Calculated properties

CH3C(C)CH2* dissociation to CH2CC* + CH3* on RuAl(100)-Al
functional: RPBE//rev-vdW-DF2
remark: a stray imaginary mode, so a lower structure may lie near
transition-state energy relative to the adsorbed reactant: 1.51 eV

NHNH* → NHN* + H* on Ru(10-15)
functional: RPBE//rev-vdW-DF2
transition-state energy relative to the adsorbed reactant: 0.99 eV
ETS − E(gas-phase reactant): -1.09 eV